First-principles data

crystal & symmetry & system & theory & remark & substitution energy [eV] \\
\hline
WRhPtNi & I-4m2 & substitutional Zn impurity at the Pt site, sublattice concentration 1/8 & PET-OMat-S (machine-learned potential) & - & 0.92 \\
Hf2RhAl3 & R-3m & substitutional Ni impurity at the Rh site, sublattice concentration 1/4 & DFT-r2SCAN & - & 0.99 \\
Hf2S (dihafnium sulfide) & P63/mmc & substitutional La impurity at the Hf site, sublattice concentration 1/16 & DFT (LDA) & doubtful: it includes the strain energy of another functional's geometry & 1.59 \\
BeTe & R-3m & Se substituting for Te, 1 in 26 & rVV10 & - & -0.80 \\
Hf3Si2 & P4/mbm & substitutional Mo impurity at the Si site, sublattice concentration 1/12 & AM05 & doubtful: it includes the strain energy of another functional's geometry & 3.65 \\
Sr4OCl6 (strontium oxide chloride) & P63mc & substitutional K impurity at the Sr site (10-fold site), sublattice concentration 1/16 & r²SCAN+rVV10 & - & 4.23 \\
ordered In0.5Ga0.5P0.75As0.25 & Pm & substitutional Pb impurity at the In site (site 1 of 4), sublattice concentration 1/8 & r²SCAN+rVV10 & doubtful: it includes the strain energy of another functional's geometry & 1.74 \\
Fr2PtCl6 & Fm-3m & substitutional I impurity at the Cl site, sublattice concentration 1/24 & DFT-HSE06 & doubtful: it includes the strain energy of another functional's geometry & 0.62 \\
HfTi4NbN6 & Pm & substitutional Pb impurity at the Ti site (site 4 of 4), sublattice concentration 1/8 & OFR2 & doubtful: it includes the strain energy of another functional's geometry & 7.92 \\
In4NP2As & Pm & Si substituting for As, 1 in 4 & GAM & doubtful: it includes the strain energy of another functional's geometry & 1.55 \\
V4CrMn3 & P4/mmm & Mo substituting for Cr, 1 in 4 & DFT-HSE06 & - & -0.50 \\
β-tin(II) tetraborate & - & substitutional Ga impurity at the B site (site 1 of 2), sublattice concentration 1/16 & SevenNet-0 (machine-learned potential) & - & 2.37 \\
MgZr3N4 & I4/mmm & substitutional As impurity at the N site (next to 2 Mg and 4 Zr), sublattice concentration 1/20 & DFT-r2SCAN & - & 4.40 \\
ordered Ga0.5Al1.5BAs3 & P3m1 & substitutional Sn impurity at the As site (site 6 of 6), sublattice concentration 1/18 & r²SCAN+D3(BJ) & - & 2.15 \\
Mg3Ag2Al7 & R-3m & substitutional Si impurity at the Al site (7-fold site), sublattice concentration 1/28 & SevenNet-0 (machine-learned potential) & - & 0.39 \\
Na4MoN2O2 & P-1 & substitutional F impurity at the O site (4-fold site), sublattice concentration 1/8 & DFT-PBEsol & - & 0.48 \\
BaSi4O9 & P-6c2 & Nb substituting for Si (6-fold site), 1 in 8 & r²SCAN-L & doubtful: it includes the strain energy of another functional's geometry & 0.70 \\
RuPt & P4/nmm & substitutional Zn impurity at the Pt site, sublattice concentration 1/16 & DFT-HSE06 & - & -0.51 \\
YPdAs & P31m & Ge substituting for As (next to 3 Pd and 6 Y), 1 in 9 & DFT-PBEsol & doubtful & 0.76 \\
rock-salt SnTe & Fm-3m & Bi substituting for Te, 1 in 16 & rVV10 & doubtful: it includes the strain energy of another functional's geometry & 1.16 \\
WAl12 & Im-3 & Hg substituting for Al, 1 in 24 & PET-OMAD-S (machine-learned potential) & - & 0.45 \\
PdGeS & Pca21 & substitutional Tl impurity at the Ge site, sublattice concentration 1/8 & DFT (LDA) & doubtful: it includes the strain energy of another functional's geometry & 1.54 \\
Na3CrCl6 & P-31c & S substituting for Cl, 1 in 24 & DFT-PBEsol & - & 2.37 \\
Ba5Sr2Ca5 & C2/m & substitutional La impurity at the Sr site, sublattice concentration 1/6 & r²SCAN+SOC & doubtful: it includes the strain energy of another functional's geometry & 0.49 \\
pyrite-type palladium dinitride & Pa-3 & substitutional Lu impurity at the Pd site, sublattice concentration 1/8 & DFT-PBEsol & doubtful & -3.04 \\
Ba4PoI4 & C2/m & S substituting for I (5-fold site), 1 in 12 & WC & doubtful: it includes the strain energy of another functional's geometry & -1.45 \\
Zr3Sn & Pm-3m & substitutional As impurity at the Sn site, sublattice concentration 1/8 & DFT-HSE06 & - & -0.16 \\
δ-Al3Ni2 & P-3m1 & Bi substituting for Ni, 1 in 12 & DFT-PBEsol & - & 4.31 \\
In2Ga3AlN6 & R3 & substitutional P impurity at the N site (site 4 of 4), sublattice concentration 1/12 & DFT-HSE06 & doubtful: it includes the strain energy of another functional's geometry & 1.34 \\
Sc8As4S3 & C2/m & substitutional Zr impurity at the Sc site (next to 2 As and 3 S), sublattice concentration 1/16 & r²SCAN+rVV10 & - & 0.75 \\
Ba2Cu3O4Br2 & Fmmm & Sb substituting for Cu (site 1 of 2), 1 in 9 & vdW-DF-C09 & doubtful: it includes the strain energy of another functional's geometry & -1.74 \\
HfPtAl & P-62m & substitutional Co impurity at the Pt site (next to 3 Al and 6 Hf), sublattice concentration 1/9 & DFT-HSE06 & - & 2.36 \\